With DD-PBE0, we obtain for half-Heusler HfPtGe ([001] axis strained uniaxially by +2.4%) a calculated bandgap of 1.32 eV.